{"formula": "α-quartz SiO2", "sg": "P3221", "case": "C on Si's site next to a vacancy of O, charge +2, atom: O with 3 Si at 1.77 to 1.81 Å, 1.8 Å from the defect", "xc": "r²SCAN ΔSCF", "remark": "such values missed their lab check; an unsure alignment", "O 1s core-level shift (CLS) referenced to the ideal bulk crystal [eV]": 3.50, "initial-state O 1s binding-energy shift with respect to the pristine crystal [eV]": 3.89}
{"formula": "am-InGaZnO4", "case": "hydroxyl's O at interstitial H (charge +1)", "xc": "r²SCAN ΔSCF", "remark": "a learned potential made the glass; without the cell's charged background, about 0.2 eV higher per unit of positive charge; some sites aren't minima in HSE06; some sites include a lasting rearrangement of the glass", "average O 1s BE shift for the 4 sites with 2 In and 1 Zn nearest neighbors (vs. the O mean in the defect-free film) [eV]": 1.35, "mean O 1s core-level binding-energy shift over the 3 sites bonded to 3 In (relative to the O mean in the defect-free film) [eV]": 1.58, "average O 1s BE shift for the 8 sites with 1 In and 1 Ga nearest neighbors (vs. the O mean in the defect-free film) [eV]": 1.21, "mean O 1s core-level binding-energy shift over the 8 sites bonded to 1 In, 1 Ga and 1 Zn (relative to the O mean in the defect-free film) [eV]": 1.59, "average O 1s BE shift for the 4 sites with 1 In and 1 Zn nearest neighbors (vs. the O mean in the defect-free film) [eV]": 1.04, "average O 1s BE shift for the 11 sites with 1 In and 2 Zn nearest neighbors (vs. the O mean in the defect-free film) [eV]": 1.35}
{"formula": "amorphous indium gallium zinc oxide with an atomic ratio of In:Ga:Zn = 1:1:4", "case": "O atom (neighbours Zn at 1.94 Å (which has 4 O), In at 2.07 Å (5 O), In at 2.11 Å (5 O); 2.54 Å from the defect) at interstitial H (charge -1; as H on metal; nearest metals Ga at 1.6 Å, In at 2.2 Å, Zn at 2.5 Å, In at 3.4 Å and Ga at 3.5 Å)", "xc": "r²SCAN ΔSCF", "remark": "not checked against measurements; a learned potential made the glass; usually not the lowest form at this charge; includes a lasting rearrangement of the glass; without the cell's charged background, about 0.2 eV higher per unit of positive charge", "XPS chemical shift ΔEb of the O 1s level relative to its mean in the defect-free film [eV]": -0.58}
{"formula": "baddeleyite-type HfO2", "case": "W-on-Hf substitution, charge +2, atom: O with 1 W at 1.87 Å and 2 Hf at 2.20 to 2.26 Å, 1.9 Å from the defect", "xc": "r²SCAN ΔSCF", "remark": "such values missed their lab check", "O 1s core-level shift relative to the same site in the perfect crystal [eV]": 1.36, "O 1s core-level shift with respect to the site-averaged pristine bulk value [eV]": 1.11, "initial-state O 1s binding-energy shift with respect to the corresponding site in the pristine crystal [eV]": 1.76, "screening contribution to the O 1s binding-energy shift with respect to the corresponding site in the pristine crystal [eV]": -0.40}